Simulation summary

* NaAg2TlSe2 (P-3m1), (11-20) surface, 6.7 Å film: PBEsol surface energy γ 0.47 J/m²
* Mg7Pd2Ag (P3m1), (11-20) surface, 6.9 Å film: HSE06 (remark: doubtful: it includes the strain energy of another functional's geometry) surface energy γ 0.80 J/m²
* ZrPbO4 (No. 88), (110) facet, 7.4 Å thick film: HSE06 surface energy γ 1.01 J/m²
* Mg2ZnO3 (Cmc21), (100) surface, 9.8 Å film: PBEsol surface energy γ 1.44 J/m²
* MnFe3Co (No. 44), (100) facet, 6.0 Å thick film: MEAM (force field) surface energy γ 2.15 J/m²
* MnAl (No. 221), (110) facet, 18.5 Å thick film: LDA (VWN) (remark: doubtful: it includes the strain energy of another functional's geometry) surface energy γ 2.30 J/m²
* ZrF4 (No. 14), (001) facet, 3.8 Å thick film: r2SCAN surface energy γ 0.60 J/m²
* TiMnFeCo (F-43m), (110) surface, 6.1 Å film: r2SCAN (remark: doubtful) surface energy γ 2.20 J/m²
* CsHgBiF6 (No. 149), (11-20) facet, 9.4 Å thick film: HSE06 surface energy γ 0.15 J/m²
* Ni6Zn2N (No. 225), (111) facet, 16.6 Å thick film: PET-OMat-S (machine-learned potential) surface energy γ 1.67 J/m²
* TaMo10 (No. 12), (100) facet, 16.8 Å thick film: PBEsol surface energy γ 3.60 J/m²
* ZrTiAs2 (P-3m1), (11-20) surface, 3.7 Å film: PBEsol surface energy γ 1.24 J/m²
* Au3Ag2 (I4/mmm), (110) surface, 6.1 Å film: HSE06 (remark: doubtful: it includes the strain energy of another functional's geometry) surface energy γ 0.96 J/m²
* CrGe2 (No. 62), (001) facet, 12.3 Å thick film: PET-OMat-S (machine-learned potential) surface energy γ 1.63 J/m²
* Ru2CoCuAl2 (P4/mmm), (110) surface, 4.1 Å film: MACE-MPA-0 (machine-learned potential) surface energy γ 1.77 J/m²
* Y2SiSe (No. 141), (001) facet, 8.6 Å thick film: r2SCAN+SOC (remark: doubtful: it includes the strain energy of another functional's geometry) surface energy γ 0.75 J/m²